Ga2Al3As3Sb2 [Imm2, #44], (001) in-plane biaxial strain of +1.5% by MACE-MPA-0+D3(BJ) (machine-learned potential) => lowest optical phonon frequency at Γ (imaginary shown as negative) 53.44 1/cm
Mg2AuIn [Cmmm, #65] by r2SCAN+rVV10 => cell volume per atom 19.5 A^3/atom